DFT results

According to r2SCAN+rVV10, a free-standing (001) slab of monoclinic (P21/c) Hf₀.₅Zr₀.₅O₂ with 6 cation layers (alternate Hf and Zr planes, 2×1 cell, no passivation, 1 Sr for Hf and 1 V_O per 53 Å² of cell area, dopants in the innermost layers) (remark: not checked against measurements) has a mean change on doping in the bond vectors of cation layer 1 (counted from the face with the higher vacuum level before doping) of 0.28 Å, a mean change on doping in the bond vectors of cation layer 2 (counted from the face with the higher vacuum level before doping) of 0.53 Å, a mean change on doping in the bond vectors of cation layer 3 (counted from the face with the higher vacuum level before doping) of 0.74 Å, a mean change on doping in the bond vectors of cation layer 4 (counted from the face with the higher vacuum level before doping) of 0.26 Å, a mean change on doping in the bond vectors of cation layer 5 (counted from the face with the higher vacuum level before doping) of 0.09 Å and a mean change on doping in the bond vectors of cation layer 6 (counted from the face with the higher vacuum level before doping) of 0.06 Å. According to r2SCAN+rVV10, a free-standing (001) slab of monoclinic (P21/c) ZrO₂ with 6 cation layers (2×1 cell, bare, 1 La_Zr + 1 H_i per 54 Å² cell, dopants in the middle layers) (remark: not checked against measurements) has a mean change on doping in the bond vectors of cation layer 1 (counted from the surface, mean of both faces) of 0.08 Å, a mean change on doping in the bond vectors of cation layer 2 (counted from the surface, mean of both faces) of 0.16 Å and a mean change on doping in the bond vectors of cation layer 3 (counted from the surface, mean of both faces) of 0.20 Å. At the r2SCAN+rVV10 level, an isolated slab with 6 metal-atom layers built from bulk ferroelectric Pca21 HfO₂ in the (001) orientation (polar axis c, 1×2 cell, with 2 × (OH⁻ added on the positive face and H⁺ added on the negative face), doped with 1 Al for Hf and 1 interstitial H per 52 Å² cell, dopants in the middle layers) (remark: not checked against measurements) shows a mean change on doping in the bond vectors of cation layer 1 (counted from the polarization's positive face) of 0.04 Å, a mean change on doping in the bond vectors of cation layer 2 (counted from the polarization's positive face) of 0.10 Å, a mean change on doping in the bond vectors of cation layer 3 (counted from the polarization's positive face) of 0.23 Å, a mean change on doping in the bond vectors of cation layer 4 (counted from the polarization's positive face) of 0.05 Å, a mean change on doping in the bond vectors of cation layer 5 (counted from the polarization's positive face) of 0.03 Å and a mean change on doping in the bond vectors of cation layer 6 (counted from the polarization's positive face) of 0.01 Å. According to r2SCAN+rVV10, an isolated slab with 6 metal-atom layers built from bulk ferroelectric Pca21 Hf₀.₅Zr₀.₅O₂ in the (001) orientation (polar axis c, Hf and Zr in alternate planes, 1×2 cell, with 2 × (OH⁻ added on the positive face and H⁺ added on the negative face), doped with 1 Ge for Hf per 53 Å² cell, dopants in the middle layers) (remark: not checked against measurements) has a mean change on doping in the bond vectors of cation layer 1 (counted from the polarization's positive face) of 0.03 Å, a mean change on doping in the bond vectors of cation layer 2 (counted from the polarization's positive face) of 0.04 Å, a mean change on doping in the bond vectors of cation layer 3 (counted from the polarization's positive face) of 0.12 Å, a mean change on doping in the bond vectors of cation layer 4 (counted from the polarization's positive face) of 0.23 Å, a mean change on doping in the bond vectors of cation layer 5 (counted from the polarization's positive face) of 0.10 Å and a mean change on doping in the bond vectors of cation layer 6 (counted from the polarization's positive face) of 0.06 Å. At the r2SCAN+rVV10 level, an isolated slab with 6 metal-atom layers built from bulk ferroelectric Pca21 Hf₀.₅Zr₀.₅O₂ in the (100) orientation (polar axis c, Hf and Zr in alternate planes, 1×2 cell, bare, doped with 1 Ta for Hf and 1 N for O per 51 Å² cell, dopants in the middle layers) (remark: not checked against measurements; the doped film is only metastable) shows a mean change on doping in the bond vectors of cation layer 1 (counted from the face with the higher vacuum level before doping) of 0.03 Å, a mean change on doping in the bond vectors of cation layer 2 (counted from the face with the higher vacuum level before doping) of 0.05 Å, a mean change on doping in the bond vectors of cation layer 3 (counted from the face with the higher vacuum level before doping) of 0.08 Å, a mean change on doping in the bond vectors of cation layer 4 (counted from the face with the higher vacuum level before doping) of 0.05 Å, a mean change on doping in the bond vectors of cation layer 5 (counted from the face with the higher vacuum level before doping) of 0.02 Å and a mean change on doping in the bond vectors of cation layer 6 (counted from the face with the higher vacuum level before doping) of 0.01 Å.